Computed values

Calculations on the reaction [C5HF6O2]* + Ru(EtCp)2 → EtCp* + [C5HF6O2]Ru(EtCp)* (Ru(EtCp)2 = bis(ethylcyclopentadienyl)ruthenium) at a full inhibitor layer of hexafluoroacetylacetone (enol) (bound by Hhfac → C5HO2F6* + ½ H2; 2.5 per nm²) on bare Ru(0001) (1.57 nm² cell, gas at 10 Pa) with transition-state theory on r2SCAN+rVV10 (remark: not checked against measurements; from a constrained structure, not a true saddle; with estimated vibrations) yield a log10 A (s⁻¹), reaction from the adsorbed state, 250 °C of 12.8 and a log10 of the surface reaction rate constant relative to the adsorbed state, k in s⁻¹, T = 250 °C of -46.4. Calculations on the reaction O-[C8H11O2Si]* + HfCp(NMe2)3 → O-Hf(C5H5)(NMe2)2* + [C8H11O2Si]NMe2 (HfCp(NMe2)3 = (cyclopentadienyl)tris(dimethylamido)hafnium) at a full inhibitor layer of trimethoxy(phenyl)silane (bound by SiPh(OMe)3 + H* → SiC8H11O2* + CH4O; 2.1 per nm²) on amorphous SiO2 with 4.1 OH/nm² (1.45 nm² supercell, gas pressure 10 Pa) with transition-state theory on r2SCAN+rVV10 (remark: not checked against measurements; one patch of a glass that a learned potential made; the slab has a lower form; with estimated vibrations) yield a log10 A (s⁻¹), reaction from the adsorbed state, 250 °C of 8.6 and a log10 of the surface reaction rate constant relative to the adsorbed state, k in s⁻¹, T = 250 °C of -15.4.